Simulation summary

hydrogen interstitial defect in amorphous In-Ga-Zn oxide of metal composition In:Ga:Zn = 3:1:1, average over sites by DD-PBE0 (remark: a learned potential made the glass; not checked against measurements; some of its traps are shallow in r2SCAN, and may ionise in a larger cell) -> formation energy difference ΔEf (OH adjacent to two trapped electrons − hydride, q = -1) -0.40 eV
H_i defect in amorphous In-Ga oxide, cation ratio In:Ga = 3:1, average over sites by DFT (r2SCAN) (remark: a learned potential made the glass; not checked against measurements; some of its traps are shallow in r2SCAN, and may ionise in a larger cell) -> formation energy difference ΔEf (OH adjacent to two trapped electrons − hydride, q = -1) -0.44 eV
H_i defect in amorphous Ga-Zn oxide, cation ratio Ga:Zn = 2:1, average over sites by hybrid DFT (HSE06) (remark: a learned potential made the glass; not checked against measurements; some of its traps are shallow in r2SCAN, and may ionise in a larger cell) -> formation energy difference ΔEf (OH adjacent to two trapped electrons − hydride, q = -1) -0.16 eV
H_i defect in amorphous In-Ga oxide, cation ratio In:Ga = 2:1, average over sites by HISS (remark: a learned potential made the glass; not checked against measurements; some of its traps are shallow in r2SCAN, and may ionise in a larger cell) -> formation energy difference ΔEf (OH adjacent to two trapped electrons − hydride, q = -1) 0.01 eV
interstitial H in amorphous In-Zn oxide (In:Zn = 1:2), mean over sites by DD-PBE0 (remark: a learned potential made the glass; not checked against measurements; some of its traps are shallow in r2SCAN, and may ionise in a larger cell) -> formation energy difference ΔEf (OH adjacent to two trapped electrons − hydride, q = -1) -0.26 eV
interstitial H in amorphous In-Ga-Zn oxide (In:Ga:Zn = 4:1:1), mean over sites by DFT (r2SCAN) (remark: a learned potential made the glass; not checked against measurements; some of its traps are shallow in r2SCAN, and may ionise in a larger cell) -> formation energy difference ΔEf (OH adjacent to two trapped electrons − hydride, q = -1) -0.48 eV
H_i defect in amorphous In-Zn oxide, cation ratio In:Zn = 1:3, average over sites by HSE06 (relaxed in HSE06) (remark: a learned potential made the glass; not checked against measurements; some of its traps are shallow in r2SCAN, and may ionise in a larger cell) -> formation energy difference ΔEf (OH adjacent to two trapped electrons − hydride, q = -1) -0.16 eV